Computed values

LDA run on monoclinic ScYRb2SeS3 (space group Pm) finished: energy of mixing from Rb2YScSe4 and Rb2YScS4 in the P2/m structure = 1.288 meV/atom